Computed values

monoclinic CoAsO4 (C2/m) by r2SCAN+U+rVV10 → exfoliation energy 20.5 meV/Å², exfoliation energy 47 meV/atom, exfoliation energy from a better stacking 21.2 meV/Å², layer ionisation energy 8.65 eV